DFT results

Within HSE12, triclinic Cd2Ga2Sn3 in P1 (remark: doubtful: it includes the strain energy of another functional's geometry) is found to have a ΔE relative to the P-1 ordered structure (50% unlike pairs) of 1.060 meV per atom.